Simulation summary

r2SCAN gives Sb_Te (site 3 of 4) in Cd6ZnSe3Te4 (Cm) (8.33% Sb) a lattice parameter a of 14.87 Å, a unit cell dimension b of 4.400 Å, a lattice constant c of 13.48 Å, a mean dopant-site bond length (CN = 4) of 2.723 Å and a relative change in volume per atom of -0.194 %.

rev-vdW-DF2 gives Br substituting for S in Hf2TiSSe5 (P3m1) (1 in 4) (remark: doubtful: it includes the strain energy of another functional's geometry) a ΔE_sub of 0.42 eV.

HSE06 gives Zr3Ge2 (P4/mbm) a DOS within ~0.4 eV of E_F of 0.588 states/eV per atom, an arithmetic mean of the Voigt and Reuss shear moduli of 91.63 GPa, an E_VRH of 223.9 GPa, an elastic stiffness coefficient c11 of 272.8 GPa, an elastic stiffness coefficient c12 of 60.14 GPa and an elastic stiffness coefficient c13 of 85.34 GPa.

vdW-DF-cx gives Ba4AsSe2 (Cmcm) a DOS within ~0.4 eV of E_F of 0.536 states/eV per atom.

HSE06 predicts that Mo_Y (12-fold site) in YSi3 (I4/mmm) (1 in 8) has a ΔE_sub of 3.68 eV.

HSE06 gives the (100) InTaO4 surface (Cmmm) (13.5 Å film) a calculated smallest valence-to-conduction band gap at the same k-point of 2.347 eV.

PET-MAD-S 1.6+D3(BJ) (machine-learned potential) gives RuP3 (P-1) a ΔE_f of -0.63 eV/atom.

PBEsol predicts that La3GaSi (P2_1/m) has a lattice parameter a of 6.875 Å, a unit cell dimension b of 4.857 Å, a lattice constant c of 7.800 Å, a density of 6.560 g/cm^3, an average nearest-neighbor distance ⟨d_NN⟩ of 2.917 Å and a lattice parameter β (conventional cell) of 90.01 degrees.

r2SCAN gives a neutral Ge-on-Ti antisite (14-fold site) in Ti5GeSi2 (Fmmm) (32-atom cell, from the pure elements) a ΔE_f of 1.97 eV.

HSE06 predicts that the (11-20) TlCdAsBr6 surface (P312) (3.5 Å film) has an E_vac − E_CBM of 4.00 eV.

PET-OMat-S (machine-learned potential) predicts that neutral Si_i in SnSi5Ge6 (P2) (24-atom cell, from the pure elements) has a ΔE_f of 3.26 eV.

r2SCAN+rVV10 gives LaNiO6I (P312) an average electron effective mass of 0.78 m0.

HSE06 predicts that Ruddlesden–Popper Sr3Ti2O7 (I4/mmm) has a lattice parameter a of 3.895 Å, a lattice constant c of 20.33 Å, a density of 5.069 g/cm^3, an average nearest-neighbor distance ⟨d_NN⟩ of 2.107 Å and an average nearest-neighbor distance around Sr (CN = 9) of 2.706 Å. In experiments on it, a = 3.9, c = 20.4 Å (Ruddlesden-Popper).

PBEsol gives the (11-20) YNi2Ga surface (R-3m) (12.3 Å film) a DOS within ~0.2 eV of E_F of 0.705 states/eV per atom.

MACE-MPA-0 (machine-learned potential) predicts that P substituting for N in Mg2NF (I41/amd) (1 in 10) has a ΔE_sub of 2.06 eV.

PET-OMat-S+D3(BJ) (machine-learned potential) gives the (10-10) Cs5CuAs2 surface (R-3m) (5.3 Å film) a surface formation energy of 0.27 J/m².

SevenNet-l3i5 (machine-learned potential) gives Au4CuGa2 (Pbam) a min. optical phonon freq. at Γ (imag. as negative) of 17.58 1/cm.

PBEsol gives Ti2Nb2NiCu3 (Pmm2) a DOS within ~0.4 eV of E_F of 0.634 states/eV per atom.

PBEsol gives N_O (next to 1 Bi) in La6BiO12 (R-3) (1 in 24) a DOS within ~0.4 eV of E_F of 0.741 states/eV per atom.

HSE06 predicts that Zn_Ni in L12 Ni3Al (1 in 24) has a DOS within ~0.4 eV of E_F of 0.297 states/eV per atom, a spin polarisation in the vicinity of the Fermi level of -7.59 %, a M_tot per cell of 9.506 μ_B and a largest local spin magnetic moment μ_spin of 0.695 μ_B.

PET-MAD-S 1.6 (machine-learned potential) predicts that the (010) BaCu2Al surface (Pmmn) (3.5 Å film) has a surface formation energy of 1.07 J/m².

HSE06 predicts that the (110) surface of BaSrPdAg (F-43m) (16.2 Å film) (remark: doubtful: it includes the strain energy of another functional's geometry) has a surface formation energy of 0.42 J/m².

MS-B86bl gives the (11-20) CdGaAsS surface (R3m) (4.0 Å film) a calculated band gap of 2.50 eV.

HSE03 gives a (101) film of NiAu2Zn3 (about 9 Å thick (on the ordered crystal's own axes), with Pt for the outermost Au) a work function Φ of 4.58 eV.